First-principles data

We ran r2SCAN on PbCaSeO6 [#149] (remark: without LO-TO splitting) and found that its top zone-centre optical mode is 669 cm^-1. We ran PET-OMat-S (machine-learned potential) on NiAl4Ga [P4/mmm] (on the lattice of NiAl4Si) (remark: without LO-TO splitting) and found that its top zone-centre optical mode is 321 cm^-1. We ran PBEsol on SnAu2MgCa [#119] (remark: without LO-TO splitting) and found that its top zone-centre optical mode is 250 cm^-1. We ran PBEsol on Ni5V [#216] (remark: without LO-TO splitting) and found that its top zone-centre optical mode is 496 cm^-1.